crystal & case & method & remark & I_IR per cell (in-plane, x + y) [km/mol] \\
\hline
SiO2(101) (α-cristobalite, 4.9 single silanols/nm²) & band of the O-H stretch of hydrogen-bonded OH bonded to Si (the lower in wavenumber of 2 such; one mode per cell) at the reacting site before the step Ta-O-H* + HfCl4 → Ta-O-HfCl3* + HCl (earlier: TaCl5 binds at O-H and loses Cl as HCl, then H2O replaces the grafted group's Cl with OH, releasing HCl (four times)), in-plane cell area of 1.6 nm² & PBEsol & not checked against measurements; rough, from few k-points & 3300 \\